Mg$_4$STe$_2$Se [Pm] | r2SCAN+rVV10 | volume 28.5 Å³ per atom